Calculated properties

Q: What does r2SCAN give for B on a lattice site of the Σ5 (210) symmetric tilt boundary with [001] tilt axis in diamond-cubic Si (most stable site, charge -1, one solute atom per 0.99 nm²) (remark: no finite-size charge correction)?
A: The shortest B-Si distance from the solute is 2.04 Å, the Bader charge of the B solute is -1.67 e and the Voronoi volume of the B solute is 14.3 Å³.

Task: estimate the r2SCAN result for interstitial B at the coincidence interface of tetragonal MoSi2(110) with O-terminated α-quartz SiO2(0001) (most stable site, one solute atom per 1.59 nm², matched at 9:7 surface cells, rotated by 19°, SiO2 strained by 4.4% and 4%) (remark: an idealized interface, with no sites tried inside the SiO2; the partner has distorted).
Answer: shortest B-Si distance from the solute 1.94 Å, shortest B-Mo distance from the solute 2.03 Å, Bader charge of the B solute -1.16 e and Voronoi volume of the B solute 11.8 Å³